Calculated properties

When Hg3K (phase not stated) is measured, the formation enthalpy is -20 kcal/mol (298 K). r2SCAN predicts that Hg₃K (space group No. 221) has an E_form of -0.22 eV per atom.
r2SCAN+rVV10 predicts that tetragonal scheelite BiO₄V (non-spin-polarized) has an E_form of -2.17 eV per atom.
r2SCAN+rVV10 predicts that CsSe₃Te (space group No. 14) has an E_form of -0.49 eV per atom.
r2SCAN+rVV10 gives F₃OSb (space group No. 2) an E_form of -2.16 eV per atom.